DFT results

Formula & Space group & Case & Functional & Mean lattice constant a (of the host's cell) [Å] \\
\hline
titanium mononitride (TiN) & Fm$\bar{3}$m & ordered alloy with Cl substituting for 1 of 8 N atoms, neutral Ti8N7Cl cell of symmetry Fm-3m & PBEsol & 4.309 \\
molybdenum (Mo) & Im$\bar{3}$m & ordered alloy with Ni substituting for 1 of 16 Mo atoms, neutral Mo15Ni cell of symmetry Pm-3m & PBEsol & 3.114 \\